First-principles data

zinc-blende InP (F-43m), Mo on In's site, in its lowest form at each charge by DD-r2SCAN (remark: the spin is unsure) => one third of the trace of the isotropic elastic dipole tensor, Tr(P)/3, in the 0 charge state (positive if the defect expands the lattice) -4.4 eV
In substituted at the Ir position in non-crystalline Ir45Ta55, mean value over the sites sampled by RPBE on r2SCAN geometries (remark: not checked against measurements; a learned potential made the glass; only 2 sites gave a value; sites were chosen for an easy hop of the host's atom) => binding energy with an adjacent iridium vacancy, positive when binding is favorable -0.01 eV
the reaction Ta((CH3)3CN)(N(CH3)2)N* → Ta((CH3)3CN)N* + N(CH3)2* on N-terminated ε-TaN(10-11) by r2SCAN+rVV10//rev-vdW-DF2 (remark: the same calculation in rev-vdW-DF2 missed its lab check) => activation barrier relative to the adsorbed reactant 1.06 eV
BAs (F-43m, #216), In_B at the As core of the 30° Shockley partial dislocation, Burgers vector 1/6⟨112⟩, line along ⟨110⟩, glide plane (111), core structure: glide set, with its core atoms paired along the line, one defect per 13.5 Å of line by dielectric-dependent r2SCAN hybrid on r2SCAN geometries (remark: the same calculation in r2SCAN missed its lab check in Si) => binding energy to the dislocation in charge state 0 (positive = attractive) 1.29 eV